{"compound": "fluorinated monoclinic HfO2(-111), with 18.3 F per nm²", "system": "intact adsorbed hexafluorobutadiene, coverage 0.76 per nm²", "method": "r2SCAN on r2SCAN+rVV10 geometries", "remark": "the surface is metastable, as it has a lower form", "change in the vacuum energy level from the adsorbate-free to the adsorbate-covered surface [eV]": -0.33}
{"compound": "uncovered (110) face of molybdenum", "system": "gain peak (mostly the antisymmetric C-H stretch of CH3 bonded to Si) in the infrared difference spectrum (after less before, reacting groups only, field normal to the surface, 20 cm-1 line width) of the step SiMe3(NMe2) → SiMe3* + NMe2*, slab model with a cell area of 1.1 nm²", "method": "r2SCAN+rVV10", "remark": "such values missed their lab check in r2SCAN+rVV10; the product may have lower forms", "harmonic frequency [cm⁻¹]": 3079}
{"compound": "surface reaction N(CH₃)₂* → CH₃NCH₂* + H* over η2-CuAl(001) (Al/Cu termination, b < c < a setting)", "method": "RPBE//rev-vdW-DF2", "remark": "the barrier may be too low, as DFT didn't follow the whole path", "Ea from the adsorbed reactant [eV]": 0.82}
{"compound": "O vacancy near the monoclinic-HfO₂(001)/amorphous-SiO₂ interface", "system": "6.0 Å into the amorphous SiO2 from interface 1, total charge 0, reaction: Si-Si + HCl → Si-Cl + H-Si", "method": "HISS + transition-state theory with a kT/h prefactor", "remark": "one path at one site in one model; not checked against measurements", "log10(k_rev/s⁻¹) with zero-point energy correction at 125 °C": -13.0, "log10(k_rev/s⁻¹) with zero-point energy correction at 400 °C": -2.2}
{"compound": "amorphous In-Ga oxide (In:Ga = 1:5)", "system": "In atom (with a share of the trapped electrons; neighbours O at 2.13, 2.20, 2.29 and 2.32 Å; nearest metal Ga at 2.86 Å; 1.69 Å from the defect) at an O vacancy (charge 0; the missing O was bonded to 1 In and 2 Ga; nearest metals Ga at 1.4 Å, In at 1.7 Å, Ga at 2.6 Å, Ga at 3.5 Å and Ga at 3.5 Å)", "method": "DFT-r2SCAN", "remark": "a learned potential made the glass; includes a lasting rearrangement of the glass", "excess s-electron population in the atomic sphere over that of the same atom in the absence of the defect": 0.11}
{"compound": "(Mg, Hf) co-doped layered hexagonal Al₀.₆₇Sc₀.₃₃N with 4.17% Mg and 4.17% Hf on the cation sites, layers held flat", "system": "unstressed, disorder represented by a single Al₂₈Sc₁₆Hf₂Mg₂N₄₈ quasirandom cell", "method": "HSE06 on r2SCAN+rVV10 geometries", "remark": "not checked against measurements", "ΔE_VBM with respect to the wurtzite phase (aligned at anion sites) [eV]": 1.13, "LUMO level relative to the wurtzite phase's LUMO, aligned at the anions [eV]": -0.56}
{"compound": "zinc-blende AlAs", "space_group": "F-43m", "system": "vacancy of Al next to a vacancy of As, charge 0", "method": "DFT-r2SCAN", "remark": "such values missed their lab check; one k-point can split like atoms by about 0.3 eV", "As 3d XPS binding energy shift from the pristine host (initial-state approximation, one atom 2.8 Å away from the defect center) [eV]": -0.92, "As 3d binding-energy shift from the defect-free crystal in the initial-state approximation (average of 2 atoms 2.9 Å from the defect center) [eV]": -0.92, "As 3d binding-energy shift from the defect-free crystal in the initial-state approximation (average of 2 atoms 5.1 Å from the defect center) [eV]": 0.44}
{"compound": "zinc-blende GeSi", "system": "O replacing Ge, charge state -1, 1 unpaired e⁻, O relaxed off-site like an interstitial next to a vacancy, ordered model, free-carrier scattering excluded, Nd = 1×10²⁰ cm⁻³", "method": "r2SCAN + T-matrix and Boltzmann transport", "remark": "this method missed its lab check on dopants that give free carriers; leaves out scattering by the defect's spin or reorientation; the real, disordered material conducts heat much less well", "κ_lat at room temperature with the defects modeled as pure mass disorder [W m-1 K-1]": 86.3, "lattice thermal conductivity κL at room temperature including only the force-constant perturbation of the defect [W m-1 K-1]": 31.4}
{"compound": "TiBr4 adsorbed on Al-terminated γ-TiAl(110) precovered with 17.5 Al per nm²", "system": "periodic surface cell of 1.37 square nanometres", "method": "rev-vdW-DF2", "shortest Ti-Al distance (adsorbate Ti, surface Al) [Å]": 2.80, "shortest Br-Al distance (adsorbate Br, surface Al) [Å]": 2.47, "intra-adsorbate Ti–Br bond length [Å]": 2.65}
{"compound": "wurtzite aluminum nitride", "space_group": "P6₃mc, No. 186", "system": "Au replacing Al, charge -1, spin 1/2, about C3v symmetry, nucleus: Au with 4 N at 2.15 to 2.20 Å, part of the defect and with the most spin", "method": "DD-PBE0 on HSE06 geometries", "remark": "transition-metal guests' couplings missed their lab check; the orbital term is left out, and may be large", "A_iso(¹⁹⁷Au) [MHz]": -108, "¹⁹⁷Au hyperfine anisotropy parameter (A∥ − a_iso)/2 [MHz]": 25.7}
{"compound": "amorphous Si3N4 with 4.3 NH2 and 4.3 NH per nm²", "system": "reaction NH2* + H2S → SH* + NH3 (surface group's replacement), computational cell spanning 1.16 nm^2", "method": "HSE06-D3(BJ)//r2SCAN+rVV10", "remark": "not checked against measurements; a higher saddle may lie on the way; its edge-sharing tetrahedra may be unusually reactive; one patch of a glass that a learned potential made; the by-product is still bonded", "back-reaction barrier from the surface-bound products [eV]": 0.17}
{"compound": "amorphous indium zinc oxide with an atomic In:Zn ratio of 5:1", "system": "O atom (of a hydroxyl; neighbours Zn at 2.01 Å (which has 4 O), In at 2.17 Å (5 O); H at 0.968 Å; 0.97 Å from the defect) at interstitial H (charge +1; as a hydroxyl; nearest metals Zn at 2.4 Å, In at 2.7 Å, In at 2.8 Å, In at 3.0 Å and In at 3.5 Å)", "method": "DFT-r2SCAN", "remark": "such values missed their lab check; a learned potential made the glass", "¹⁷O C_Q [MHz]": -5.79, "ηQ": 0.49}
{"compound": "zinc-blende gallium arsenide", "space_group": "F-43m, No. 216", "system": "B-H pair (B_Ga–Hᵢ), charge 0, spin 1/2, about C3v symmetry, nucleus: As with 1 H at 2.02 Å and 3 Ga at 2.42 to 2.43 Å, with the most spin", "method": "PBEsol on HSE06 geometries", "⁷⁵As nuclear quadrupole coupling constant [MHz]": 82.9, "site spin magnetisation (Voronoi-cell integration) [electrons]": 0.445}
{"compound": "Cl/Si(100) at a coverage of 10.2 atoms/nm² (starting from the clean p(2×2) buckled-dimer surface)", "system": "one impact of a neutral 15 eV Ar atom, normal incidence aimed 1.55 Å from one Cl and 1.81 Å from another, these lying 0.7 Å and 1.9 Å below the top respectively, slab at 0 K, host's highest atom as depth zero with negative values above it", "method": "r2SCAN molecular dynamics", "remark": "the total energy wasn't well conserved; one trajectory, not a mean", "projectile KE after 1.3 fs [eV]": 15.02, "projectile KE after 8.9 fs [eV]": 14.96, "projectile KE after 16.6 fs [eV]": 14.40, "projectile KE after 24.6 fs [eV]": 12.14, "projectile KE after 29.9 fs [eV]": 10.14, "projectile KE after 33.6 fs [eV]": 9.25}
{"compound": "reaction Ti(N(CH3)2)2Cl2(g) + 4 SiH4(g) → TiSi2(s) + 2 CH3NCH2(g) + 2 SiH3Cl(g) + 6 H2(g)", "method": "rev-vdW-DF2", "remark": "this method missed its lab check, putting depositions too far uphill", "reaction energy from total electronic energies [eV]": 2.58, "Gibbs free energy of reaction at 200 °C and 1 bar partial pressure of each gas [eV]": -0.75, "Gibbs free energy of reaction at 300 °C and 1 bar partial pressure of each gas [eV]": -1.34, "Gibbs free energy of reaction at 400 °C and 1 bar partial pressure of each gas [eV]": -1.95}
{"compound": "TiN(100) (clean surface)", "system": "C atom (in C2H6In; bonded to 3 H and In; one of 2 alike) of the adsorbed product of the step InMe3 → InMe2* + Me*, surface coverage 0.86 nm⁻²", "method": "r2SCAN on r2SCAN+rVV10 geometries", "remark": "the product may have lower forms", "atoms-in-molecules (AIM) charge on C in the ground state [e]": -0.39, "atoms-in-molecules (AIM) charge on C with the core vacancy present and its charge counted [e]": -1.21, "Bader electron gain ΔN of the adsorbate in response to core ionization (overestimates the transferred charge)": 0.58}